First-principles data

compound, system, theory, remark, upper limit of log10 k∞ (k∞ in s⁻¹) at 200 °C, upper limit of log10 k∞ (k∞ in s⁻¹) at 300 °C, upper limit of log10 k∞ (k∞ in s⁻¹) at 400 °C
gas-phase reaction AlCl3(thf) → AlCl3 + THF, thf: tetrahydrofuran, a collision-limit estimate on PBE0-D3(BJ), not checked against measurements, 1.8, 4.7, 6.7